MgBe3Se4 in P-43m | DFT (r2SCAN) | theoretical density: 3.933 g/cm³ | mean nearest-neighbour (NN) spacing: 2.305 Å | a: 5.372 Å | mean Mg–neighbor distance (4 nearest neighbors): 2.480 Å | mean Be–neighbor distance (4 nearest neighbors): 2.280 Å
WMgSe$_4$ in P2/c, no. 13 | DFT (r2SCAN) | theoretical density: 6.112 g/cm³ | mean nearest-neighbour (NN) spacing: 2.458 Å | a: 5.935 Å | unit cell dimension b: 7.597 Å | unit cell dimension c: 6.315 Å | conventional-cell β: 90.63 °
PbSbNO$_2$ in Ima2, no. 46 | DFT (r2SCAN) | theoretical density: 9.287 g/cm³ | mean nearest-neighbour (NN) spacing: 2.129 Å | a: 8.224 Å | unit cell dimension b: 5.730 Å | unit cell dimension c: 5.691 Å | average of the 8 shortest interatomic distances from the Pb site: 2.763 Å
HfTiN2 in P-3m1 | DFT (r2SCAN) | theoretical density: 9.966 g/cm³ | mean nearest-neighbour (NN) spacing: 2.189 Å | a: 3.046 Å | unit cell dimension c: 10.55 Å | average of the 6 shortest interatomic distances from the Ti site: 2.168 Å
SnMgO$_3$ in Pnma, no. 62 | hybrid DFT (HSE06) | theoretical density: 5.811 g/cm³ | mean nearest-neighbour (NN) spacing: 2.034 Å | a: 5.384 Å | unit cell dimension b: 7.718 Å | unit cell dimension c: 5.254 Å | average of the 6 shortest interatomic distances from the Sn site: 2.059 Å
SnZn$_2$SrSi in I4mm, no. 107 | DFT (r2SCAN) | theoretical density: 5.574 g/cm³ | mean nearest-neighbour (NN) spacing: 2.738 Å | a: 4.501 Å | unit cell dimension c: 10.74 Å | average of the 5 shortest interatomic distances from the Sn site: 2.700 Å
Mg3CdB8 in P6/mmm | DFT (r2SCAN) | theoretical density: 3.791 g/cm³ | mean nearest-neighbour (NN) spacing: 2.025 Å | a: 6.183 Å | unit cell dimension c: 3.597 Å | mean Mg–neighbor distance (12 nearest neighbors): 2.530 Å | mean Cd–neighbor distance (12 nearest neighbors): 2.543 Å
HgSr$_2$As$_2$ in Cmc2$_1$, no. 36 | hybrid DFT (HSE06) | theoretical density: 6.034 g/cm³ | mean nearest-neighbour (NN) spacing: 2.888 Å | a: 4.462 Å | unit cell dimension b: 16.95 Å | unit cell dimension c: 7.649 Å | mean Hg–neighbor distance (4 nearest neighbors): 2.791 Å
CaSrBa$_2$S$_4$ in P2/m, no. 10 | DFT (r2SCAN) | theoretical density: 3.783 g/cm³ | mean nearest-neighbour (NN) spacing: 3.022 Å | a: 7.520 Å | unit cell dimension b: 4.344 Å | unit cell dimension c: 7.557 Å | conventional-cell β: 109.4 °
BiCoMgK$_3$O$_6$ in C2, no. 5 | hybrid DFT (HSE06) | theoretical density: 5.137 g/cm³ | mean nearest-neighbour (NN) spacing: 2.267 Å | a: 5.572 Å | unit cell dimension b: 9.666 Å | unit cell dimension c: 6.342 Å | conventional-cell β: 106.9 °
Sr$_4$La in R$\bar{3}$m, no. 166 | DFT (r2SCAN) | theoretical density: 3.227 g/cm³ | mean nearest-neighbour (NN) spacing: 3.963 Å | a: 6.593 Å | unit cell dimension c: 20.07 Å | average of the 8 shortest interatomic distances from the La site: 4.005 Å
Cs3RbNa2As2 in P3m1 | DFT (r2SCAN) | theoretical density: 3.570 g/cm³ | mean nearest-neighbour (NN) spacing: 3.416 Å | a: 5.439 Å | unit cell dimension c: 12.34 Å | average of the 3 shortest interatomic distances from the As site: 3.140 Å
ZnScAl$_2$ in F$\bar{4}$3m, no. 216 | DFT (r2SCAN) | theoretical density: 4.016 g/cm³ | mean nearest-neighbour (NN) spacing: 2.805 Å | a: 6.477 Å | average of the 8 shortest interatomic distances from the Al site: 2.805 Å
Al$_2$GaCuLa in Imm2, no. 44 | DFT (r2SCAN) | theoretical density: 5.589 g/cm³ | mean nearest-neighbour (NN) spacing: 2.598 Å | a: 4.271 Å | unit cell dimension b: 4.306 Å | unit cell dimension c: 10.54 Å | average of the 5 shortest interatomic distances from the Cu site: 2.461 Å
HfZnAs$_2$ in R$\bar{3}$m, no. 166 | DFT (r2SCAN) | theoretical density: 8.295 g/cm³ | mean nearest-neighbour (NN) spacing: 2.692 Å | a: 3.806 Å | unit cell dimension c: 18.85 Å | average of the 6 shortest interatomic distances from the Zn site: 2.683 Å
SnB2O3Br2 in P31m | r2SCAN+rVV10 | theoretical density: 4.419 g/cm³ | mean nearest-neighbour (NN) spacing: 1.951 Å | a: 4.850 Å | unit cell dimension c: 6.421 Å | mean distance between the Br site and its first-shell neighbors: 2.800 Å
Zn$_5$MgSe$_6$ in P3m1, no. 156 | DFT (r2SCAN) | theoretical density: 4.895 g/cm³ | mean nearest-neighbour (NN) spacing: 2.463 Å | a: 4.030 Å | unit cell dimension c: 19.89 Å | average of the 4 shortest interatomic distances from the Se site: 2.475 Å
SnGe$_2$Si$_6$C in Cm, no. 8 | DFT (r2SCAN) | theoretical density: 3.734 g/cm³ | mean nearest-neighbour (NN) spacing: 2.232 Å | a: 12.65 Å | unit cell dimension b: 3.822 Å | unit cell dimension c: 9.364 Å | conventional-cell β: 119.2 °
YSc$_3$O$_6$ in P3m1, no. 156 | DFT (r2SCAN) | theoretical density: 4.562 g/cm³ | mean nearest-neighbour (NN) spacing: 2.143 Å | a: 3.449 Å | unit cell dimension c: 11.30 Å | mean distance between the Sc site and its first-shell neighbors: 2.216 Å
TiNb$_2$SiC$_4$ in P3m1, no. 156 | DFT (r2SCAN) | theoretical density: 4.956 g/cm³ | mean nearest-neighbour (NN) spacing: 1.994 Å | a: 3.291 Å | unit cell dimension c: 11.07 Å | average of the 4 shortest interatomic distances from the Nb site: 2.067 Å
ReMo2S5Te in Cm | r2SCAN+D3(BJ) | theoretical density: 6.469 g/cm³ | mean nearest-neighbour (NN) spacing: 2.423 Å | a: 5.581 Å | unit cell dimension b: 9.607 Å | unit cell dimension c: 6.604 Å | conventional-cell β: 105.1 °
InAl2Se3 in C2/m | r2SCAN+D3(BJ) | theoretical density: 4.205 g/cm³ | mean nearest-neighbour (NN) spacing: 2.463 Å | a: 17.47 Å | unit cell dimension b: 3.802 Å | unit cell dimension c: 9.963 Å | conventional-cell β: 104.4 °
MoHfN$_2$ in Pmmn, no. 59 | DFT (r2SCAN) | theoretical density: 11.59 g/cm³ | mean nearest-neighbour (NN) spacing: 2.206 Å | a: 3.117 Å | unit cell dimension b: 4.381 Å | unit cell dimension c: 6.347 Å | average of the 6 shortest interatomic distances from the Mo site: 2.218 Å
Al$_2$In$_2$NP$_3$ in C2, no. 5 | hybrid DFT (HSE06) | theoretical density: 4.102 g/cm³ | mean nearest-neighbour (NN) spacing: 2.164 Å | a: 11.87 Å | unit cell dimension b: 5.444 Å | unit cell dimension c: 5.439 Å | conventional-cell β: 115.9 °